Simulation summary

r2SCAN molecular dynamics predicts that the recoil ejection of SiO from the surface of Si0.5Ge0.5(100)-(2×1) with one H per dimer atom plus 13.1 additional O per nm² (outward-normal kick to the whole SiO group incl. shared ligands, 3 Si-O and 1 O-Si bonds to the surface, Si 4.83 Å below the highest atom, 1.22 nm² cell, 0 K) (remark: not checked against measurements) has an outward kinetic energy left to the SiO once it has escaped (estimated after a recoil of 22.4 eV) of 0.32 eV.